Simulation summary

Au2Al, (001) film, about 11 Å thick, with Zn for the outermost Au by WC+SOC -> average DOS within approximately ±0.2 eV of the Fermi level 0.412 states/eV per atom
BaGaNiPd (space group R3m), (112̄0)-oriented surface, slab thickness = 8.6 Å by LDA (remark: doubtful: it includes the strain energy of another functional's geometry) -> E_surf 1.23 J/m²
LiMnSb (space group P4/nmm), neutral Li antisite on the Mn site (Li_Mn), cell size N_atoms = 24 by r²SCAN -> mean outward displacement of first-shell atoms from the defect site 0.021 Å, displacement d_max of the most displaced host atom 0.045 Å
CoPt2 (space group I4/mmm), (110) surface, 3.8 Å film by HSE03 -> magnetic moment per atom 1.07 μB/atom
InS₄Zr₂ (space group P2/m) by MS1 -> average DOS within approximately ±0.4 eV of the Fermi level 0.340 states/eV per atom
MnS₂ (manganese disulphide) (space group R3̄m) by vdW-DF2 -> magnetic moment per atom 0.98 μB/atom
Mo₅Ta₆W (space group C2/m) by HSE12s -> average DOS within approximately ±0.4 eV of the Fermi level 0.671 states/eV per atom
Br₄Cl₂Rb₅Tl (space group Cm) by GGA-PBEsol -> volume 37.5 Å³/atom